Calculated properties

With r²SCAN+rVV10, we obtain for Nb7Ir6 in R-3m a mean atomic volume of 16 Å3/atom.
Calculations on AuCuF6 in C2 with r²SCAN yield a mean atomic volume of 12 Å3/atom.